First-principles data

| formula | space group | case | functional | work function [eV] |
|---|---|---|---|---|
| tetragonal LaRhGa | P4/nmm | (100)-oriented surface, 6.4 Å thick film | DFT-PBEsol | 3.17 |
| Pt2AuGa2 | P4/mbm | (100) surface, 14.8 Å film | MS-B86bl | 4.86 |
| monoclinic TiPd2Au4 | C2/m | (100)-oriented surface, 13.5 Å thick film | DFT-r2SCAN | 4.79 |
| tetragonal ScGeO | P4/nmm | (100)-oriented surface, 9.2 Å thick film | DFT-r2SCAN | 3.61 |